Relaxed structures from a DFT study of InMe3 adsorbed on Ge(111), with one H on each top Ge atom

They can include metastable forms and reference structures, such as a clean host or a free molecule. Learned potentials proposed many of the starting structures, and made any amorphous part.

A slab (C3Ge54H27In), relaxed in r2SCAN+rVV10 with the first 27 atoms held:
85
Lattice="11.9997 0 0 -5.9999 10.3921 0 0 0 31" pbc="T T F"
H 0 0 5
H 4 0 5
H 8 0 5
H -2 3.464 5
H 2 3.464 5
H 6 3.464 5
H -4 6.928 5
H 0 6.928 5
H 4 6.928 5
Ge 0 0 6.541
Ge 4 0 6.541
Ge 8 0 6.541
Ge -2 3.464 6.541
Ge 2 3.464 6.541
Ge 6 3.464 6.541
Ge -4 6.928 6.541
Ge 0 6.928 6.541
Ge 4 6.928 6.541
Ge 0 2.309 7.358
Ge 4 2.309 7.358
Ge 8 2.309 7.358
Ge -2 5.773 7.358
Ge 2 5.773 7.358
Ge 6 5.773 7.358
Ge -4 9.237 7.358
Ge 0 9.237 7.358
Ge 4 9.237 7.358
Ge 0.003 2.307 9.794
Ge 4.001 2.305 9.793
Ge 8.002 2.307 9.793
Ge -1.997 5.772 9.793
Ge 2.002 5.772 9.796
Ge 6.002 5.771 9.796
Ge -3.995 9.235 9.793
Ge 0.002 9.238 9.793
Ge 4.003 9.235 9.796
Ge 2.003 1.15 10.612
Ge 6.003 1.153 10.612
Ge 10.004 1.152 10.61
Ge 0.003 4.615 10.609
Ge 4.004 4.612 10.612
Ge 8.005 4.615 10.609
Ge -1.994 8.08 10.611
Ge 2.002 8.082 10.612
Ge 6.007 8.081 10.611
Ge 10.005 1.151 13.048
Ge 0.005 4.613 13.047
Ge 8.008 4.614 13.047
Ge 2.006 1.147 13.051
Ge 6.003 1.152 13.051
Ge 4.003 4.595 13.055
Ge -1.991 8.081 13.05
Ge 1.991 8.091 13.055
Ge 6.025 8.084 13.054
Ge 0.004 0 13.839
Ge 8.006 0.007 13.839
Ge -1.992 3.459 13.833
Ge 1.997 3.453 13.839
Ge 6.014 3.459 13.839
Ge -3.981 6.917 13.838
Ge 0.004 6.918 13.839
Ge 4.008 6.923 13.772
Ge -1.993 10.387 13.839
H 4.012 6.922 15.331
H 0.003 0.001 15.381
H 8.004 0.017 15.378
H 1.991 3.443 15.377
H -1.99 3.458 15.374
H 6.022 3.458 15.38
H -3.967 6.914 15.376
H 0.004 6.912 15.38
H -1.99 10.386 15.38
H 4 4.236 16.879
H 1.719 8.246 16.882
H 6.342 8.218 16.89
H 2.425 4.637 17.592
H 6.778 6.642 17.577
In 4.021 6.903 17.568
H 2.86 9.417 17.57
C 3.501 4.792 17.675
C 6.111 7.498 17.677
C 2.456 8.41 17.671
H 3.839 4.379 18.628
H 6.307 7.982 18.636
H 1.937 8.338 18.629

A slab (C3Ge54H27In), relaxed in r2SCAN+rVV10 with the first 27 atoms held:
85
Lattice="11.9997 0 0 -5.9999 10.3921 0 0 0 31" pbc="T T F"
H 0 0 5
H 4 0 5
H 8 0 5
H -2 3.464 5
H 2 3.464 5
H 6 3.464 5
H -4 6.928 5
H 0 6.928 5
H 4 6.928 5
Ge 0 0 6.541
Ge 4 0 6.541
Ge 8 0 6.541
Ge -2 3.464 6.541
Ge 2 3.464 6.541
Ge 6 3.464 6.541
Ge -4 6.928 6.541
Ge 0 6.928 6.541
Ge 4 6.928 6.541
Ge 0 2.309 7.358
Ge 4 2.309 7.358
Ge 8 2.309 7.358
Ge -2 5.773 7.358
Ge 2 5.773 7.358
Ge 6 5.773 7.358
Ge -4 9.237 7.358
Ge 0 9.237 7.358
Ge 4 9.237 7.358
Ge 0.002 2.307 9.795
Ge 4.001 2.308 9.796
Ge 8.002 2.307 9.796
Ge -1.996 5.771 9.793
Ge 2.001 5.774 9.792
Ge 6.003 5.773 9.796
Ge -3.999 9.236 9.795
Ge 0 9.234 9.793
Ge 4.002 9.236 9.794
Ge 2.003 1.152 10.615
Ge 6.002 1.151 10.611
Ge 10.003 1.151 10.615
Ge 0.006 4.616 10.609
Ge 4.002 4.618 10.609
Ge 8.005 4.616 10.611
Ge -1.998 8.078 10.609
Ge 2.003 8.082 10.609
Ge 6.004 8.081 10.614
Ge 0.008 4.617 13.047
Ge -1.996 8.075 13.047
Ge 2.001 8.081 13.047
Ge 2.004 1.149 13.056
Ge 6.001 1.133 13.054
Ge 10.006 1.151 13.055
Ge 3.99 4.628 13.05
Ge 8.022 4.62 13.053
Ge 6.003 8.08 13.055
Ge -1.983 3.458 13.839
Ge 2.004 3.458 13.839
Ge 6.004 3.461 13.777
Ge -3.995 6.926 13.839
Ge 0.006 6.923 13.833
Ge 4.001 6.934 13.838
Ge -5.994 10.387 13.842
Ge -2.001 10.377 13.839
Ge 2.009 10.386 13.84
H 6.002 3.465 15.337
H -1.966 3.462 15.377
H 2.006 3.468 15.381
H -3.987 6.921 15.38
H 0.007 6.922 15.374
H 3.991 6.94 15.376
H -5.993 10.385 15.383
H -2 10.359 15.376
H 2.003 10.378 15.381
H 3.692 2.025 16.962
H 8.342 2.187 16.983
H 5.868 6.151 17.037
H 4.931 0.881 17.518
H 8.699 3.855 17.475
H 4.249 5.624 17.538
In 5.964 3.451 17.587
C 4.485 1.86 17.694
C 8.086 2.979 17.689
C 5.316 5.522 17.738
H 4.023 1.856 18.685
H 8.332 2.624 18.692
H 5.515 5.894 18.745

A slab (C3Ge54H27In), relaxed in r2SCAN+rVV10 with the first 27 atoms held:
85
Lattice="11.9997 0 0 -5.9999 10.3921 0 0 0 31" pbc="T T F"
H 0 0 5
H 4 0 5
H 8 0 5
H -2 3.464 5
H 2 3.464 5
H 6 3.464 5
H -4 6.928 5
H 0 6.928 5
H 4 6.928 5
Ge 0 0 6.541
Ge 4 0 6.541
Ge 8 0 6.541
Ge -2 3.464 6.541
Ge 2 3.464 6.541
Ge 6 3.464 6.541
Ge -4 6.928 6.541
Ge 0 6.928 6.541
Ge 4 6.928 6.541
Ge 0 2.309 7.358
Ge 4 2.309 7.358
Ge 8 2.309 7.358
Ge -2 5.773 7.358
Ge 2 5.773 7.358
Ge 6 5.773 7.358
Ge -4 9.237 7.358
Ge 0 9.237 7.358
Ge 4 9.237 7.358
Ge 0.003 2.307 9.794
Ge 4.003 2.305 9.796
Ge 8.004 2.307 9.796
Ge -1.998 5.774 9.793
Ge 2 5.769 9.793
Ge 6.001 5.771 9.796
Ge -3.997 9.234 9.794
Ge 0.005 9.233 9.793
Ge 4.003 9.234 9.794
Ge 2.004 1.15 10.612
Ge 6.006 1.149 10.611
Ge 10.005 1.151 10.611
Ge 0 4.615 10.609
Ge 4.001 4.614 10.611
Ge 8.005 4.618 10.612
Ge -1.994 8.082 10.61
Ge 2.006 8.075 10.608
Ge 6.003 8.079 10.612
Ge 10.008 1.148 13.049
Ge -0.001 4.615 13.047
Ge -1.991 8.082 13.049
Ge 2.007 8.07 13.046
Ge 2.005 1.149 13.051
Ge 6.012 1.13 13.052
Ge 3.987 4.617 13.054
Ge 8.019 4.627 13.055
Ge 6.006 8.078 13.051
Ge -1.992 3.453 13.84
Ge 1.992 3.455 13.836
Ge 6.007 3.456 13.776
Ge -3.989 6.935 13.838
Ge 0.007 6.922 13.835
Ge 4.009 6.923 13.84
Ge -5.992 10.386 13.836
Ge -1.995 10.388 13.84
Ge 2.019 10.374 13.833
H 6.008 3.455 15.337
H -1.993 3.453 15.382
H 1.977 3.457 15.373
H -3.978 6.946 15.376
H 0.011 6.921 15.376
H 4.011 6.918 15.382
H -5.991 10.385 15.377
H -1.989 10.389 15.382
H 2.03 10.354 15.37
H 6.442 0.69 17.139
H 8.126 5.1 17.14
H 3.463 4.361 17.18
H 8.017 1.496 17.293
H 3.386 2.589 17.267
H 6.639 6.059 17.304
In 6.013 3.381 17.58
C 7.003 1.446 17.689
C 3.844 3.48 17.698
C 7.193 5.205 17.696
H 7.06 1.129 18.733
H 3.539 3.546 18.744
H 7.444 5.412 18.739

A slab (C3Ge54H27In), relaxed in r2SCAN+rVV10 with the first 27 atoms held:
85
Lattice="11.9997 0 0 -5.9999 10.3921 0 0 0 31" pbc="T T F"
H 0 0 5
H 4 0 5
H 8 0 5
H -2 3.464 5
H 2 3.464 5
H 6 3.464 5
H -4 6.928 5
H 0 6.928 5
H 4 6.928 5
Ge 0 0 6.541
Ge 4 0 6.541
Ge 8 0 6.541
Ge -2 3.464 6.541
Ge 2 3.464 6.541
Ge 6 3.464 6.541
Ge -4 6.928 6.541
Ge 0 6.928 6.541
Ge 4 6.928 6.541
Ge 0 2.309 7.358
Ge 4 2.309 7.358
Ge 8 2.309 7.358
Ge -2 5.773 7.358
Ge 2 5.773 7.358
Ge 6 5.773 7.358
Ge -4 9.237 7.358
Ge 0 9.237 7.358
Ge 4 9.237 7.358
Ge 0.001 2.308 9.795
Ge 4 2.314 9.796
Ge 8.003 2.308 9.795
Ge -1.998 5.77 9.796
Ge 2.004 5.773 9.797
Ge 6 5.769 9.794
Ge -3.996 9.235 9.791
Ge 0.006 9.234 9.794
Ge 4 9.235 9.793
Ge 2.003 1.15 10.607
Ge 6 1.152 10.601
Ge 10.004 1.151 10.613
Ge 0.005 4.617 10.614
Ge 4.003 4.622 10.627
Ge 8.002 4.616 10.617
Ge -1.994 8.08 10.606
Ge 2.006 8.079 10.62
Ge 6.004 8.079 10.597
Ge 2.004 1.145 13.046
Ge 6.003 1.15 13.035
Ge -1.995 8.077 13.044
Ge 5.976 8.056 13.031
Ge 10.002 1.15 13.055
Ge 0.007 4.616 13.056
Ge 4.008 4.643 13.075
Ge 8.004 4.615 13.06
Ge 2.034 8.069 13.064
Ge -1.991 3.46 13.838
Ge 2.011 3.454 13.826
Ge 6.001 3.454 13.831
Ge -4.003 6.933 13.82
Ge 0.014 6.931 13.827
Ge -1.992 10.386 13.825
Ge 1.999 10.386 13.825
Ge 6.004 10.367 13.816
Ge 4.007 6.927 13.962
H 7.982 0.023 15.366
H 1.999 3.423 15.369
H 6.01 3.419 15.374
H -1.988 3.456 15.382
H -3.996 6.944 15.364
H -0.001 6.933 15.373
H 6.005 10.346 15.366
H -1.986 10.387 15.369
In 4.38 7.241 16.552
H 1.88 5.865 16.789
H 6.263 5.256 16.937
H 2.235 8.767 17.314
H 3.677 9.785 17.257
H 3.131 4.76 17.445
C 5.933 6.099 17.541
C 3.293 8.813 17.57
C 2.199 5.286 17.657
H 6.786 6.754 17.726
H 1.429 4.546 17.866
H 5.56 5.739 18.501
H 2.319 5.939 18.52
H 3.414 8.714 18.649

A slab (C3Ge54H27In), relaxed in r2SCAN+rVV10 with the first 27 atoms held:
85
Lattice="11.9997 0 0 -5.9999 10.3921 0 0 0 31" pbc="T T F"
H 0 0 5
H 4 0 5
H 8 0 5
H -2 3.464 5
H 2 3.464 5
H 6 3.464 5
H -4 6.928 5
H 0 6.928 5
H 4 6.928 5
Ge 0 0 6.541
Ge 4 0 6.541
Ge 8 0 6.541
Ge -2 3.464 6.541
Ge 2 3.464 6.541
Ge 6 3.464 6.541
Ge -4 6.928 6.541
Ge 0 6.928 6.541
Ge 4 6.928 6.541
Ge 0 2.309 7.358
Ge 4 2.309 7.358
Ge 8 2.309 7.358
Ge -2 5.773 7.358
Ge 2 5.773 7.358
Ge 6 5.773 7.358
Ge -4 9.237 7.358
Ge 0 9.237 7.358
Ge 4 9.237 7.358
Ge 0.001 2.309 9.796
Ge 4.001 2.306 9.791
Ge 8.003 2.308 9.795
Ge -1.998 5.771 9.795
Ge 2 5.774 9.794
Ge 6.003 5.774 9.793
Ge -4.001 9.233 9.794
Ge 0.01 9.235 9.796
Ge 4.003 9.234 9.797
Ge 2.003 1.15 10.605
Ge 6.003 1.154 10.607
Ge 10.004 1.151 10.614
Ge 0.004 4.617 10.616
Ge 4.003 4.617 10.596
Ge 8.003 4.616 10.614
Ge -1.994 8.083 10.601
Ge 2.01 8.078 10.626
Ge 6.002 8.078 10.621
Ge 2.005 1.152 13.043
Ge 6.002 1.156 13.046
Ge 3.999 4.652 13.03
Ge -1.993 8.082 13.035
Ge 10.005 1.149 13.057
Ge 0.005 4.616 13.06
Ge 8.005 4.619 13.056
Ge 2.029 8.062 13.074
Ge 5.983 8.06 13.065
Ge -1.995 3.458 13.838
Ge 2.018 3.463 13.819
Ge 5.989 3.472 13.816
Ge -3.989 6.932 13.825
Ge 0.005 6.931 13.83
Ge -5.989 10.379 13.827
Ge -1.994 10.387 13.825
Ge 2 10.385 13.826
Ge 4.011 6.92 13.961
H 0.025 -0.001 15.373
H 7.983 0.019 15.369
H -1.994 3.456 15.382
H 2.03 3.451 15.363
H 5.974 3.483 15.366
H -3.952 6.932 15.366
H -0.024 6.941 15.374
H -1.993 10.382 15.368
In 4.105 6.433 16.549
H 4.162 9.276 16.761
H 1.443 5.8 16.934
H 6.659 5.761 17.249
H 6.501 7.52 17.316
C 2.337 5.666 17.539
H 2.591 8.765 17.458
C 6.011 6.579 17.567
C 3.52 9.306 17.643
H 2.476 4.6 17.729
H 3.275 10.348 17.841
H 2.211 6.173 18.497
H 4.041 8.885 18.501
H 5.865 6.519 18.646
